Simulation summary

free-standing rutile (P42/mnm) TiO2(101) slab with 6 cation layers, (2×1) cell, 1 NH3(ads)/50 Å² on each side | r²SCAN on r²SCAN+rVV10 geometries (remark: not checked against measurements) | surface energy (mean of both faces, relative to the crystal and free NH3 at 0 K) 0.80 J/m2 | energy change from the bare film (per NH3 taken up, negative if favorable) -1.366 eV
hydroxylated monoclinic ZrO2(-111), with 4.5 bridging OH per nm², trichloro(cyclopentadienyl)hafnium adsorbed, 1.33 nm² cell | ωB97M-V//r²SCAN+rVV10 (remark: not checked against measurements; includes a rearrangement of the surface) | molecular adsorption energy (negative if bound) -3.18 eV
dissociation of adsorbed CH3C to adsorbed CH3 and C on the Al termination of γ-TiAl(110) | harmonic transition-state theory on optB88-vdW//rev-vdW-DF2 (remark: the same calculation in rev-vdW-DF2 missed its lab check on barriers; a lower minimum than the products' lies just after the saddle) | log10 of the backward rate constant in s⁻¹ (300 °C, per site at unit coverages) 3.3
polar Pca2₁ phase of Hf0.5Zr0.5O2 with 6.25 cat.% Ti, (111) thin film under -3% epitaxial strain, equal biaxial, one Hf15Zr15Ti2O64 SQS supercell, single-domain, Cartesian 1 along the longest lattice vector of the polar cell, 3 along +P with fluorite as the zero of polarization | DFT (LDA) (remark: not checked against measurements) | piezoelectric constant d33,f of a clamped film (along its normal) -2.98 pm/V
H2O* + O* → 2 OH* on the Rh(111) surface | harmonic transition-state theory on optB88-vdW//rev-vdW-DF2 (remark: the same calculation in rev-vdW-DF2 missed its lab check on barriers) | log10 of the backward rate constant in s⁻¹ (300 °C, per site at unit coverages) 12.2
pristine Cu(111), reaction [C5H7O2]* + Hf(NEtMe)4 → NEtMe* + [C5H7O2]Hf(NEtMe)3* (Hf(NEtMe)4 = tetrakis(ethylmethylamido)hafnium) at a full inhibitor layer of acetylacetone (enol) (bound by Hacac → C5H7O2* + ½ H2; 2.7 per nm²), less one molecule per cell,, 1.48 nm² supercell | optB88-vdW//r²SCAN+rVV10 (remark: not checked against measurements; from a constrained structure, not a true saddle) | transition-state energy (relative to the separated reactants) -1.26 eV | activation barrier (from the adsorbed state) 0.17 eV
Ru(PF3)5* → Ru(PF3)4* + PF3* on Ru(0001) precovered with 2.5 I atoms/nm², surface cell area 1.59 nm² | optB88-vdW//rev-vdW-DF2 (remark: the same calculation in rev-vdW-DF2 missed its lab check on clean surfaces' barriers; the layer has a lower arrangement that the search missed; the search may have missed a lower arrangement of the layer; the saddle is mainly another motion than the bond's breaking; a reactant or product has no intact minimum; further bonds break past the saddle) | activation barrier from the adsorbed reactant 0.50 eV | energy of the transition state relative to the gas-phase reactant -0.47 eV
α-cristobalite SiO2(101) surface with a single-silanol density of 4.9 nm⁻², reaction O-HfI3* + H2O → O-HfI2(OH)* + HI (co-reactant's ligand exchange; following O-H* + HfI4 → O-HfI3* + HI; the grafted Hf is bonded to one O and one OH of the surface), 1.63 nm² surface cell | rev-vdW-DF2//r²SCAN+rVV10 (remark: not checked against measurements) | adsorption energy before reaction (negative if bound) -1.04 eV | reaction energy (from the separated reactants to the separated products) 0.03 eV | reaction energy (from the separated reactants to the adsorbed products, before desorption) -0.31 eV | desorption energy of the gaseous product 0.34 eV
pristine Pt(111), reaction Hf(NMe2)4 → C8H23HfN4* + H* (by C-H scission; Hf(NMe2)4 = tetrakis(dimethylamido)hafnium) at a full inhibitor layer of trimethoxy(propyl)silane (bound by Si(nPr)(OMe)3 → SiC6H15O3* + ½ H2; 1.8 per nm²), 1.67 nm² supercell | r²SCAN+rVV10 | Bader charge of the reacting C atom at the transition state 0.46 e | Bader charge of the reacting H atom at the transition state 0.00 e
gas-phase oxidative addition Ir(MeCp) + CH3OH → IrH(CH3O)(MeCp) | CCSD(T)//ωB97X-D3(BJ) (remark: the same calculation in ωB97M-V missed its lab check on transition metals' reaction enthalpies; strong spin-orbit coupling is left out) | reaction enthalpy at 298 K -290.9 kJ/mol
In–N bond cleavage by aqueous HCl in [In(OH)3–NH2]⁻ (a cluster model of InN in alkaline solution), with 3 extra waters treated explicitly, 1 mol L⁻¹ preassembled etchant, metal first coordinates the incoming group | LC-ωPBE-D3(BJ)/SMD//B3LYP-D4 (remark: this method missed its lab check; includes the metal's uptake of water; the metal may hold too few waters) | Gibbs energy of the reactant complex relative to the separated reactants (25 °C) -122.2 kJ/mol | Gibbs energy of the first transition state relative to the separated reactants (In-Cl forms, 25 °C) -108.1 kJ/mol | Gibbs energy of the intermediate relative to the separated reactants (with the bond whole and a new group other than water on the metal, 25 °C) -137.0 kJ/mol | Gibbs energy of the second transition state relative to the separated reactants (In-N breaks, 25 °C) -98.9 kJ/mol | Gibbs energy of the product complex relative to the separated reactants (25 °C) -114.4 kJ/mol
gaseous GeF4(OH2), name: aquatetrafluorogermanium | ωB97M-V without VV10//ωB97X-D3(BJ) (remark: not checked against measurements) | mean static electronic polarizability 5.44 Å³
gas-phase dissociative electron attachment e⁻ + SnMe3Br → SnMe3 + Br⁻ | ωB97M-V//ωB97X-D3(BJ) (remark: not checked against measurements) | thermochemical threshold energy at 0 K 0.42 eV
gas-phase reaction InH2(SiMe3) → InH2 + SiMe3 | PBE0-D3(BJ) (remark: not checked against measurements) | bond dissociation enthalpy at 298 K 250.6 kJ/mol | reaction entropy at 298 K and 1 bar 140 J/(mol K)
bixbyite In2O3 (Ia-3), interstitial O next to interstitial O, charge +1, spin 1/2, about C1 symmetry, nucleus: In with 6 O at 2.08 to 2.23 Å, 3.13 Å from the atom with the most spin | r²SCAN on HSE06 geometries | quadrupole coupling eQVzz/h of ¹¹⁵In 143 MHz | net spin on the atom (in its Voronoi cell) 0.001 electrons
the gas-phase reaction Zr(N(CH3)2)4 → ZrH(N(CH3)2)3 + CH3NCH2 | optB88-vdW//PBE0-D3(BJ) (remark: the same calculation in ωB97M-V missed its lab check on main-group barriers; the saddle lies below the separated products) | activation enthalpy at 298 K (one step) 157.5 kJ/mol
O vacancy with 2 added F near the a-SiO2/a-InGaZnO4 interface (model 2), a-InGaZnO4 side of interface 2, d = 1.3 Å | HISS (remark: one site in one model; a lower structure may be missing; not checked against measurements) | passivation reaction energy (negative if exothermic) exchanging atoms with F2 molecules (Fermi level at mid-gap of amorphous InGaZnO4) -5.54 eV | passivation reaction energy (negative if exothermic) from 2 HF, releasing H2 (Fermi level at mid-gap of amorphous InGaZnO4) 0.54 eV
Mg adatom on suspended graphene with a double vacancy in which 4 of the edge carbons are substituted by O, at the site where it adsorbs | r²SCAN+rVV10 (remark: this method missed its lab check) | distance from the sheet's mid-plane 1.11 Å
amorphous mixed oxide of indium, gallium and zinc in the atomic proportions 2:3:1, Zn atom (bonded to 4 O; to 5 O without the defect; 2.63 Å from the defect) at an O vacancy holding one H (charge -1; as H on metal; the missing O was bonded to 1 In, 2 Ga and 1 Zn; nearest metals Zn at 1.5 Å, Ga at 1.8 Å, Ga at 2.1 Å, Zn at 2.6 Å and In at 3.6 Å) | DFT-r2SCAN (remark: not checked against measurements; a learned potential made the glass; metals trap two of the electrons, and in HSE06 such forms are almost never as stable as charge +1; without the cell's charged background, about 0.2 eV higher per unit of positive charge; with the core hole its sign may differ) | initial-state Zn 1s binding-energy shift (relative to its element's mean in the defect-free film) 0.23 eV | initial-state Zn 1s binding-energy shift (relative to the same atom without the defect) -0.36 eV
reorganized amorphous Si3N4 surface with NH2 and NH terminations after displacement of 0.9 NH2 nm⁻² by Cl, 1.16 nm² surface cell | r²SCAN+rVV10 (remark: one patch of a glass that a learned potential made) | number of broken back bonds in the cell 0.0
wurtzite AlN with Ga on 4.17% of the cation sites and Lu on 4.17% of the cation sites, stress-free, one quasi-random Al44Ga2Lu2N48 cell | DFT-r2SCAN | longitudinal sound speed along c at open circuit 10.07 km/s
O vacancy near the interface of SiO2 on relaxed Si0.25Ge0.75(001), 0.1 Å into the Si0.25Ge0.75 from interface 1, total charge 0, reaction: Si-Si + H2O → Si-OH + H-Si | DFT-r2SCAN (remark: one path at one site in one model; only H's modes are counted; not checked against measurements) | zero-point correction to the forward barrier (with hydrogen) -0.163 eV | zero-point correction to the forward barrier (with deuterium) -0.115 eV | zero-point correction to the reverse barrier (with hydrogen) -0.062 eV | zero-point correction to the reverse barrier (with deuterium) -0.044 eV | zero-point correction to the reaction energy (with hydrogen) -0.101 eV | zero-point correction to the reaction energy (with deuterium) -0.071 eV
dissociation step *COH → *OH + *C on the (321) facet of Mo | harmonic transition-state theory on r²SCAN+rVV10//rev-vdW-DF2 (remark: the same calculation in rev-vdW-DF2 missed its lab check on barriers) | log10 of the forward rate constant in s⁻¹ (200 °C) 9.8 | log10 of the forward rate constant in s⁻¹ (300 °C) 10.4 | log10 of the forward rate constant in s⁻¹ (400 °C) 10.8 | log10 of the backward rate constant in s⁻¹ (300 °C, per site at unit coverages) -6.8
LaTe3 (Cmcm), r2SCAN structure, axes a < c < b | DFT-HSE06 (remark: without dispersion, so weakly bound layers or chains may lie too far apart) | ballistic conductance per area (across the (111) plane) 0.388 ×10¹⁵ S/m²
monoclinic HfO2 (P21/c), In on Hf's site next to a vacancy of O, on the O site with 3 Hf neighbours at a mean 2.08 Å, net spin 1 μB at charge 0 and 0 μB at charge -1 | DD-r²SCAN (remark: one charge is never the lowest (negative U)) | mass-weighted displacement ΔQ between the charge states (0/-1) 6.94 amu^½ Å | largest displacement of an atom between the charge states (0/-1) 0.62 Å
gas-phase dissociative electron attachment e⁻ + SiHMe2Cl → SiMe2Cl⁻ + H | ωB97M-V//ωB97X-D3(BJ) (remark: not checked against measurements) | thermochemical threshold energy at 0 K 2.41 eV
Gd,Si-codoped m-HfO2 (P21/c), 6.25% Gd and 3.12% Si per cation site, compensating V_O on 1.56% of O sites, unstressed, disorder represented by a single Hf29Gd2SiO63 quasirandom cell | DFT-PBEsol | mean static permittivity (at fixed strain) 18.4 | lowest principal static permittivity (at fixed strain) 15.6 | middle principal static permittivity (at fixed strain) 18.4 | highest principal static permittivity (at fixed strain) 21.1
NbC (Fm-3m), Cu migration by the vacancy mechanism, on Nb's site, paired with a vacancy of Nb | DFT-r2SCAN | Bader charge of Cu (at the transition state) 0.52 e | magnetic moment of Cu (at the transition state) 0.0 μB | relaxation volume (at the transition state) 3.1 Å³ | shortest Cu-C distance (at the transition state) 1.96 Å
process NH3 + SiF(OH)3 → HF + Si(OH)3(NH2) in the aqueous phase, 1 M undissociated species in pure water, implicit solvent only | ωB97M-V/SMD//B3LYP-D4 (remark: checked against only a few measurements; the continuum hydrates HF too weakly) | Gibbs energy of reaction at 25 °C 78.5 kJ/mol | electronic energy of reaction 76.3 kJ/mol
free pair of neutral nitrogen and indium atoms, lowest state found, E(AB) − E(A) − E(B) | scalar-relativistic CCSD(T) (remark: not checked against measurements) | interaction energy (0.15 Å apart) 11216.6 eV | interaction energy (0.2 Å apart) 6547.3 eV | interaction energy (0.25 Å apart) 4071.1 eV | interaction energy (0.3 Å apart) 2662.8 eV | interaction energy (0.35 Å apart) 1831.2 eV | interaction energy (0.4 Å apart) 1314.0 eV
Au (Fm-3m, cubic), boron in an interstitial position | PBEsol + defect scattering theory | residual resistivity in the dilute limit 4.28 μΩ cm per at.%
gaseous ScOF⁺, doublet, cation of: fluorooxoscandium | ωB97X-D3(BJ) | zero-point energy 0.106 eV